[GaF$_{2}$(OH)(H$_{2}$O)$_{3}$] species in an aqueous medium, six-coordinate octahedral, total spin 0 | ωB97M-V/SMD//B3LYP-D4 with no outer waters | lowest Ga–F bond order (Wiberg): 0.50 | max Wiberg BO for Ga–F bonds: 0.51 | Ga-OH bond order (Wiberg): 0.63 | minimum gallium–water Wiberg bond index: 0.27 | max. WBI(Ga–OH2): 0.31